Computed values

a regular Si-Si bond with an added O atom near the SiO2/Si(001) interface (0.2 Å from interface 2 on the amorphous SiO2 side) was studied in r²SCAN (remark: one site in one model; not checked against measurements), where its passivation reaction energy ΔE_r (products minus reactants, O2 molecules as the atom reservoir, E_F at mid-gap of Si) equals -4.21 eV and its reaction energy of passivation by H2O with H2 released (negative if exothermic), E_F at mid-gap of Si equals -1.73 eV.